Calculated properties

## IrBi2 (Pnnm)
r2SCAN+rVV10 results
ρλ product along the least favorable axis: 27.8 ×10⁻¹⁶ Ω m²